First-principles data

When Ge2Si (I-4m2) (+1% biaxial strain in the (110) plane) is calculated with GFN1-xTB (tight binding), the strain energy per atom is 1.621 meV atom⁻¹ and the mean biaxial stress (tension positive) is 1.077 GPa.
We ran PBE on Ge3N4 (I-43d) (-0.75% biaxial strain in the (110) plane) and found that its strain energy per atom is 1.712 meV atom⁻¹ and its mean biaxial stress (tension positive) is -2.960 GPa.
When SnHgSeTe (Pmm2) (+4.5% uniaxial strain along [010]) is calculated with PBE+SOC (remark: doubtful), the strain energy per atom is 13.99 meV atom⁻¹.
We ran PBEsol on LiCuS2 (Pnnm) (-3% biaxial strain in the (010) plane) and found that its strain energy per atom is 10.18 meV atom⁻¹ and its mean biaxial stress (tension positive) is -3.385 GPa.